When the Lu + Ta system (two neutral atoms in free space) (lowest-energy spin-unrestricted solution found) is calculated with scalar-relativistic ωB97M-V (remark: unlike r2SCAN's), the net number of unpaired spins (0.45 Å apart) is 2, the net number of unpaired spins (0.8 Å apart) is 0.00, the net number of unpaired spins (1.4 Å apart) is 2, the net number of unpaired spins (1.5 Å apart) is 2, the net number of unpaired spins (1.6 Å apart) is 2 and the net number of unpaired spins (1.8 Å apart) is 2.
When Al on Hf's site next to Ga on Hf's site in HfZrO4 [Pc] (polar orthorhombic phase, Hf and Zr in alternate (001) planes, charge -2) is calculated with r2SCAN, the Bader charge of O (one atom 2.9 Å from the defect's centre, the higher in value of 2 sorts there) is -1.33 e, the Bader charge of O (one atom 3.3 Å from the defect's centre) is -1.32 e, the Bader charge of Zr (one atom 3.3 Å from the defect's centre) is 2.67 e, the Bader charge of O (one atom 3.5 Å from the defect's centre) is -1.32 e, the Bader charge of O (one atom 3.7 Å from the defect's centre, the lower in value of 2 sorts there) is -1.43 e and the Bader charge of O (one atom 3.7 Å from the defect's centre, the higher in value of 2 sorts there) is -1.26 e.
We ran rev-vdW-DF2//r²SCAN+rVV10 on the reaction O-SiHCl2* + H2O2 → O-SiCl2(OH)* + H2O (oxidant's insertion; following O-H* + SiHCl3 → O-SiHCl2* + HCl; the grafted Si is bonded to one O of the surface) on hydroxylated α-cristobalite SiO2(101) (single silanols, 4.9 OH/nm²) (1.63 nm² supercell) (remark: not checked against measurements; a lower path may exist) and found that its activation barrier (from the adsorbed state) is 0.66 eV, its transition-state energy (relative to the separated reactants) is 0.00 eV, its reverse barrier (from the adsorbed products) is 4.78 eV and its overall barrier (largest rise from any state to a later one, desorption included) is 0.99 eV.
We ran r²SCAN with a full core hole on an O atom (of a hydroxyl; neighbours In at 2.19 Å (which has 5 O), In at 2.27 Å (6 O), In at 2.29 Å (6 O); H at 0.987 Å; 0.99 Å from the defect) at interstitial H (charge +1; as a hydroxyl; nearest metals In at 2.6 Å, In at 2.7 Å, In at 2.8 Å, Zn at 3.0 Å and In at 3.1 Å) in non-crystalline In-Zn oxide of metal composition In:Zn = 1:1 (broadened by 1 eV, energy scale aligned to the experimental peak of ZnO) (remark: not checked against measurements; a learned potential made the glass) and found that its peak cross-section of the O K-edge absorption (1st of 3 peaks) is 0.67 Mb, its peak cross-section of the O K-edge absorption (2nd of 3 peaks) is 1.05 Mb and its peak cross-section of the O K-edge absorption (3rd of 3 peaks) is 1.24 Mb.
When the 13 O atoms (those within 4 Å of the defect) at an O vacancy (charge +2; the missing O was bonded to 1 In, 2 Ga and 1 Zn; nearest metals In at 2.4 Å, Ga at 2.5 Å, Zn at 2.7 Å, Ga at 2.8 Å and Zn at 3.2 Å) in amorphous InGaZnO_x (In/Ga/Zn molar ratio 1/4/1) is calculated with r2SCAN (remark: not checked against measurements; a learned potential made the glass; includes a lasting rearrangement of the glass; without the cell's charged background, about 0.2 eV higher per unit of positive charge), the mean initial-state O 1s binding-energy shift (relative to the same atoms without the defect) is -0.04 eV.
When the band of the antisymmetric deformation of CH3 bonded to Al and Ru (the higher in wavenumber of 2 such; one mode per cell) at the reacting site after the step AlMe3 → AlMe2* + Me* on ruthenium(0001) carrying a quarter monolayer of oxygen in hcp hollows, (2×2) (cell area 1.0 nm²) is calculated with PBEsol (remark: not checked against measurements; the product may have lower forms), the infrared intensity (per cell, field normal to the surface) is 0.0 km/mol.
We ran HSE06 on the point defect Pb_Zr in monoclinic ZrO2 [P2_1/c] (charge +1, spin 1/2, about C1 symmetry, nucleus: Pb with 7 O at 2.09 to 2.49 Å, part of the defect, 2.49 Å from the atom with the most spin) and found that its net spin on the atom (in its Voronoi cell) is -0.001 electrons, its net s spin on the atom (in its PAW sphere) is -0.005 electrons, its net p spin on the atom (in its PAW sphere) is -0.004 electrons and its net d spin on the atom (in its PAW sphere) is 0.005 electrons.
We ran ωB97M-V//ωB97X-D3(BJ) on the gas-phase protolysis Pt(MeCp)(CH3)2I + HI → Pt(MeCp)(CH3)I2 + CH4 (remark: this method missed its lab check on transition metals' reaction enthalpies) and found that its reaction enthalpy at 298 K is -101.1 kJ/mol, its Gibbs energy of reaction at 100 °C and 1 bar is -96.9 kJ/mol, its Gibbs energy of reaction at 200 °C and 1 bar is -95.3 kJ/mol, its Gibbs energy of reaction at 300 °C and 1 bar is -93.4 kJ/mol and its Gibbs energy of reaction at 400 °C and 1 bar is -91.2 kJ/mol.